Formula, Case, Functional, Remark, Result
"wurtzite Al0.750Mg0.125Hf0.125N, 180° domain wall, (11-20) wall plane", "armchair 180° wall, one random site decoration, 240 sites", r2SCAN+rVV10, -, average bond length of Al in the domain interior 1.906 Å; average bond length of Mg in the domain interior 2.051 Å; average bond length of Hf in the domain interior 2.034 Å; Al mean bond length (domain wall) 1.902 Å; Mg mean bond length (domain wall) 2.037 Å; Hf mean bond length (domain wall) 2.033 Å
the 180° domain wall on (11-20) in wurtzite Al0.250In0.750N, "the armchair inversion boundary, one random arrangement of 240 sites", r2SCAN+rVV10, -, average bond length of Al in the domain interior 1.923 Å; average bond length of In in the domain interior 2.151 Å; Al mean bond length (domain wall) 1.918 Å; In mean bond length (domain wall) 2.148 Å
"wurtzite AlN, 180° domain wall, (21-30) wall plane", "kinked IDB*, kink spacing 2½ cells, migrating by kink motion, +1% biaxial strain perpendicular to the polar axis", r2SCAN+rVV10, -, "average bond length of Al in the domain interior 1.899 Å; Al mean bond length (domain wall) 1.893 Å; Al mean bond length (moving domain wall, transition state) 1.901 Å"
perovskite-phase SrTiO3 with La occupying 1 of the Sr sites and Al occupying 1 of the Ti sites in 4 formula units, "lowest-energy configuration found, (001) film coherently strained to SrMoO3, space group P1", r2SCAN+rVV10, not checked against measurements; for one orientation of the dopants, ⟨Al–X⟩ bond length 1.943 Å; minimum bond length around Al 1.892 Å; effective coordination number (ECN) of aluminum 5.9; maximum displacement of aluminum atoms from their ideal sites 0.04 Å; maximum displacement of oxygen atoms from their ideal sites 0.24 Å
rutile-phase TiO2 containing 2 Al in place of Ti and 1 vacant O site per 16 formula units, "lowest arrangement found, (001) film at -1% biaxial strain, space group Fmm2", r2SCAN+rVV10, not checked against measurements; the rutile cell can't hold a distortion that may lower it, ⟨Al–X⟩ bond length 1.895 Å; minimum bond length around Al 1.868 Å; effective coordination number (ECN) of aluminum 6; maximum displacement of aluminum atoms from their ideal sites 0.07 Å; ⟨Ti–X⟩ bond length 1.931 Å; minimum bond length around Ti 1.757 Å
rutile-phase TiO2 containing 2 Al in place of Ti and 1 vacant O site per 8 formula units, "most energetically favorable configuration examined, (110) film with 0% biaxial misfit strain, symmetry Cm", r2SCAN+rVV10, not checked against measurements, ⟨Al–X⟩ bond length 1.873 Å; minimum bond length around Al 1.781 Å; effective coordination number (ECN) of aluminum 5.4; maximum displacement of aluminum atoms from their ideal sites 0.29 Å; ⟨Ti–X⟩ bond length 1.927 Å; minimum bond length around Ti 1.750 Å
aluminum- and tantalum-doped TiO2 anatase (4 Al and 4 Ta in place of titanium in 8 formula units), "most stable configuration found, cell and ions fully relaxed, P2/c symmetry", r2SCAN+rVV10, not checked against measurements, ⟨Al–X⟩ bond length 1.911 Å; effective coordination number (ECN) of aluminum 5.9; ⟨Ta–X⟩ bond length 1.969 Å; effective coordination number (ECN) of tantalum 5.9
superlattice of alternating (001) layers of perovskite SrTiO3 and LaAlO3, "layers alternately 2 and 2 cation planes thick, unstressed cell, SG P4bm", r2SCAN+rVV10, not checked against measurements, ⟨Al–X⟩ bond length 1.908 Å; minimum bond length around Al 1.844 Å; effective coordination number (ECN) of aluminum 6; maximum displacement of aluminum atoms from their ideal sites 0.07 Å; maximum displacement of oxygen atoms from their ideal sites 0.37 Å
"wurtzite Al0.833Mg0.083Ti0.083N, 180° domain wall, (10-10) wall plane", "zigzag IDB* wall, 1 random configuration, cell size 216 sites", r2SCAN+rVV10, -, average bond length of Al in the domain interior 1.895 Å; average bond length of Mg in the domain interior 2.041 Å; average bond length of Ti in the domain interior 1.924 Å; Al mean bond length (domain wall) 1.889 Å; Mg mean bond length (domain wall) 2.045 Å; Ti mean bond length (domain wall) 1.924 Å
Al/Ta-substituted TiO2 with the α-PbO2 crystal structure (2 Ti-site Al and 2 Ti-site Ta per 8 f.u.), "most stable configuration found, cell and ions fully relaxed, P-1 symmetry", r2SCAN+rVV10, not checked against measurements; the α-PbO2-type cell's phonons weren't tested, ⟨Al–X⟩ bond length 1.905 Å; effective coordination number (ECN) of aluminum 5.9; ⟨Ta–X⟩ bond length 1.973 Å; effective coordination number (ECN) of tantalum 5.7; ⟨Ti–X⟩ bond length 1.938 Å; effective coordination number (ECN) of titanium 5.4
"wurtzite Al0.583Y0.417N, 180° domain wall, (11-20) wall plane", "armchair 180° wall, one random site decoration, 240 sites", r2SCAN+rVV10, -, average bond length of Al in the domain interior 1.938 Å; average bond length of Y in the domain interior 2.268 Å; Al mean bond length (domain wall) 1.928 Å; Y mean bond length (domain wall) 2.276 Å
"wurtzite Al0.833B0.167N, 180° domain wall, (10-10) wall plane", "zigzag IDB* wall, 1 random configuration, cell size 216 sites", r2SCAN+rVV10, -, average bond length of Al in the domain interior 1.880 Å; average bond length of B in the domain interior 1.648 Å; Al mean bond length (domain wall) 1.873 Å; B mean bond length (domain wall) 1.645 Å